DFT results

NaVWO6 (space group Cm) | at 0 K, r²SCAN | maximum clamped Pockels coefficient r^S: 5.39 pm/V | clamped Pockels figure of merit n³r maximised over direction: 41.5 pm/V | maximum clamped n³r/ε (ε along the applied field): 3.31 pm/V
GeLaLiSe4 (space group Ama2) | at 0 K, r²SCAN+rVV10 | maximum clamped Pockels coefficient r^S: 5.62 pm/V | clamped Pockels figure of merit n³r maximised over direction: 97.7 pm/V | maximum clamped n³r/ε (ε along the applied field): 7.40 pm/V
MoNO4P (space group Cmc21) | at 0 K, r²SCAN | maximum clamped Pockels coefficient r^S: 32.47 pm/V | clamped Pockels figure of merit n³r maximised over direction: 394.5 pm/V | maximum clamped n³r/ε (ε along the applied field): 25.86 pm/V
As5Na2S9Tl (space group P1) | at 0 K, r²SCAN+rVV10 | maximum clamped Pockels coefficient r^S: 7.18 pm/V | highest clamped EO figure of merit n³r: 135.8 pm/V | clamped n³r/ε in the optimal direction (ε parallel to the applied field): 12.54 pm/V
lead hydroxybromide (space group P63mc) | at 0 K, r²SCAN | maximum clamped Pockels coefficient r^S: 19.26 pm/V | highest clamped EO figure of merit n³r: 208.5 pm/V | maximum clamped n³r/ε (ε along the applied field): 13.81 pm/V
RbSeO2F (space group Cm) | at 0 K, r²SCAN | maximum clamped Pockels coefficient r^S: 17.99 pm/V | clamped Pockels figure of merit n³r maximised over direction: 83.9 pm/V | maximum clamped n³r/ε (ε along the applied field): 8.44 pm/V
alpha-aluminum arsenate | at 0 K, r²SCAN | maximum clamped Pockels coefficient r^S: 0.67 pm/V | clamped Pockels figure of merit n³r maximised over direction: 2.7 pm/V | maximum clamped n³r/ε (ε along the applied field): 0.55 pm/V
Ge3KNbO9 (space group P-6c2) | at 0 K, r²SCAN | maximum clamped Pockels coefficient r^S: 0.73 pm/V | clamped Pockels figure of merit n³r maximised over direction: 3.8 pm/V | maximum clamped n³r/ε (ε along the applied field): 0.40 pm/V
F3LiPb (space group R3c) | at 0 K, r²SCAN | maximum clamped Pockels coefficient r^S: 15.58 pm/V | clamped Pockels figure of merit n³r maximised over direction: 89.4 pm/V | maximum clamped n³r/ε (ε along the applied field): 2.90 pm/V
BrLi3S3Ti (space group Pmm2) | at 0 K, r²SCAN+rVV10 | maximum clamped Pockels coefficient r^S: 25.77 pm/V | clamped Pockels figure of merit n³r maximised over direction: 481.2 pm/V | maximum clamped n³r/ε (ε along the applied field): 16.81 pm/V
HK3MoOS4 (space group Pmn21) | at 0 K, r²SCAN+rVV10 | maximum clamped Pockels coefficient r^S: 2.10 pm/V | clamped Pockels figure of merit n³r maximised over direction: 14.8 pm/V | maximum clamped n³r/ε (ε along the applied field): 2.46 pm/V
GeNaO5Ta (space group C2/c) | at 0 K, the Pockels tensor | maximum clamped Pockels coefficient r^S: 0.00 pm/V | maximum clamped n³r/ε (ε along the applied field): 0.00 pm/V | clamped Pockels figure of merit n³r maximised over direction: 0.0 pm/V
vanadium antimonate (space group Cc) | at 0 K, r²SCAN | maximum clamped Pockels coefficient r^S: 35.67 pm/V | highest clamped EO figure of merit n³r: 674.9 pm/V | clamped n³r/ε in the optimal direction (ε parallel to the applied field): 14.73 pm/V
B3Cd5FO9 (space group Cm) | at 0 K, r²SCAN | maximum clamped Pockels coefficient r^S: 3.01 pm/V | clamped Pockels figure of merit n³r maximised over direction: 19.9 pm/V | maximum clamped n³r/ε (ε along the applied field): 1.71 pm/V
CdGeLi2Te4 (space group I-4) | at 0 K, r²SCAN+rVV10 | maximum clamped Pockels coefficient r^S: 8.11 pm/V | highest clamped EO figure of merit n³r: 142.4 pm/V | clamped n³r/ε in the optimal direction (ε parallel to the applied field): 15.60 pm/V
Ba2Br3CdI3 (space group P31m) | at 0 K, r²SCAN+rVV10 | maximum clamped Pockels coefficient r^S: 3.78 pm/V | clamped Pockels figure of merit n³r maximised over direction: 35.5 pm/V | maximum clamped n³r/ε (ε along the applied field): 2.64 pm/V
AgAlSe4Sn (space group I-4) | at 0 K, r²SCAN | maximum clamped Pockels coefficient r^S: 6.57 pm/V | clamped Pockels figure of merit n³r maximised over direction: 113.7 pm/V | maximum clamped n³r/ε (ε along the applied field): 12.54 pm/V
Br3Cl3Cs2Ge2 (space group P3m1) | at 0 K, r²SCAN+rVV10 | maximum clamped Pockels coefficient r^S: 17.68 pm/V | highest clamped EO figure of merit n³r: 111.6 pm/V | clamped n³r/ε in the optimal direction (ε parallel to the applied field): 11.74 pm/V
rhombohedral cesium germanium bromide (space group R3m) | at 0 K, r²SCAN+rVV10 | maximum clamped Pockels coefficient r^S: 46.85 pm/V | clamped Pockels figure of merit n³r maximised over direction: 533.7 pm/V | maximum clamped n³r/ε (ε along the applied field): 37.80 pm/V
Bi3LaO4S2 (space group Pm) | at 0 K, r²SCAN | maximum clamped Pockels coefficient r^S: 43.03 pm/V | clamped Pockels figure of merit n³r maximised over direction: 996.0 pm/V | maximum clamped n³r/ε (ε along the applied field): 7.88 pm/V
half-Heusler CdLiP (space group F-43m) | at 0 K, r²SCAN | maximum clamped Pockels coefficient r^S: 8.16 pm/V | highest clamped EO figure of merit n³r: 228.8 pm/V | clamped n³r/ε in the optimal direction (ε parallel to the applied field): 13.87 pm/V
LaO6TiV (space group Pna21) | at 0 K, r²SCAN | maximum clamped Pockels coefficient r^S: 14.61 pm/V | clamped Pockels figure of merit n³r maximised over direction: 188.9 pm/V | maximum clamped n³r/ε (ε along the applied field): 9.32 pm/V
rhombohedral CsGeCl3 (space group R3m) | at 0 K, r²SCAN+rVV10 | maximum clamped Pockels coefficient r^S: 27.46 pm/V | clamped Pockels figure of merit n³r maximised over direction: 211.7 pm/V | maximum clamped n³r/ε (ε along the applied field): 18.87 pm/V
yttrium indium oxide (space group P63cm) | at 0 K, r²SCAN | maximum clamped Pockels coefficient r^S: 1.28 pm/V | clamped Pockels figure of merit n³r maximised over direction: 10.7 pm/V | maximum clamped n³r/ε (ε along the applied field): 0.86 pm/V
FO3TeTl3 (space group R3) | at 0 K, r²SCAN | maximum clamped Pockels coefficient r^S: 3.77 pm/V | highest clamped EO figure of merit n³r: 36.4 pm/V | clamped n³r/ε in the optimal direction (ε parallel to the applied field): 2.93 pm/V
silver pertechnetate (space group Pmn21) | at 0 K, PBEsol | maximum clamped Pockels coefficient r^S: 8.87 pm/V | highest clamped EO figure of merit n³r: 94.4 pm/V | maximum clamped n³r/ε (ε along the applied field): 13.17 pm/V
strontium dodecahydro-closo-dodecaborate (space group P31c) | at 0 K, r²SCAN | maximum clamped Pockels coefficient r^S: 3.27 pm/V | maximum clamped n³r/ε (ε along the applied field): 3.77 pm/V | clamped Pockels figure of merit n³r maximised over direction: 16.7 pm/V
Na2Ta2O5F2 (space group I41md) | at 0 K, r²SCAN | maximum clamped Pockels coefficient r^S: 25.69 pm/V | clamped Pockels figure of merit n³r maximised over direction: 195.0 pm/V | maximum clamped n³r/ε (ε along the applied field): 4.98 pm/V
BaH6IrRb (space group P4/nmm) | at 0 K, the Pockels tensor | maximum clamped Pockels coefficient r^S: 0.00 pm/V | clamped n³r/ε in the optimal direction (ε parallel to the applied field): 0.00 pm/V | highest clamped EO figure of merit n³r: 0.00 pm/V
Ba2SeO5 (space group I4mm) | at 0 K, r²SCAN | maximum clamped Pockels coefficient r^S: 1.30 pm/V | clamped n³r/ε in the optimal direction (ε parallel to the applied field): 0.68 pm/V | highest clamped EO figure of merit n³r: 7.1 pm/V
Br3Hg2I (space group C2) | at 0 K, r²SCAN+rVV10 | maximum clamped Pockels coefficient r^S: 46.02 pm/V | highest clamped EO figure of merit n³r: 444.7 pm/V | clamped n³r/ε in the optimal direction (ε parallel to the applied field): 21.56 pm/V
Hg2SiTe4 (space group I-4) | at 0 K, r²SCAN+rVV10 | maximum clamped Pockels coefficient r^S: 10.37 pm/V | highest clamped EO figure of merit n³r: 411.9 pm/V | clamped n³r/ε in the optimal direction (ε parallel to the applied field): 22.89 pm/V